Crystal	Case	Functional	Remark	Result
the reaction Ir(C2H4)2(acac)* → Ir(C2H4)2* + acac* on Ir(211) precovered with 7.7 NH per nm²	1.82 nm² cell, acac: acetylacetonate	rev-vdW-DF2	this method missed its lab check on clean surfaces' barriers; the barrier may be far too high, as the path may not begin at the reactant's lowest pose; DFT didn't follow the whole path; it binds differently on the clean surface	transition-state destabilization relative to the clean surface, both energies referenced to the gas (positive = less stable) 2.73 eV
hydroxylated monoclinic HfO2 (-111) with terminal and bridging OH densities of 2.3 and 2.3 nm⁻² respectively	reaction O-GaMe2* + H2O → O-GaMe(OH)* + CH4 (co-reactant's ligand exchange; following O-H* + GaMe3 → O-GaMe2* + CH4; the grafted Ga is bonded to one O and one OH of the surface), 1.31 nm² surface cell	r2SCAN+rVV10	-	TS bond length of the new H-C bond 1.32 Å; TS bond length of the new Ga-O bond 3.09 Å; TS bond length of the scissile O-H bond 1.33 Å; TS bond length of the scissile Ga-C bond 2.20 Å; lower limit of the transition-state imaginary vibrational frequency 965 1/cm